Calculated properties

When a (001)-stacked superlattice of perovskite-structured BaTiO$_{3}$ and BaSnO$_{3}$ (1 and 1 cation planes in turn, stress-free, space group Amm2, pseudocubic axes a ≤ b) is calculated with DFT-LDA (remark: the same calculation in PBEsol on the r2SCAN+rVV10 structure missed its lab check), the a-axis high-frequency permittivity ε$_{∞}$ is 5.11, the bb component of the electronic dielectric tensor is 5.11 and the high-frequency relative permittivity parallel to the c axis is 5.20.